HSE06 on r2SCAN geometries run on a-InGaZnO4 (cooling rate 3 K/ps), O atom (bonded to 1 Ga and 2 Zn; to 1 In, 1 Ga and 2 Zn without the defect; 3.22 Å from the defect) at interstitial H (charge -1; as a hydroxyl; nearest metals Ga at 2.3 Å, Zn at 2.5 Å, Zn at 2.6 Å, In at 3.0 Å and Zn at 3.1 Å) (remark: such values missed their lab check; a learned potential made the glass; it may ionize in a larger cell; metals trap two of the electrons, and in HSE06 such forms are almost never as stable as charge +1) finished: ¹⁷O quadrupolar coupling constant C_Q = 4.54 MHz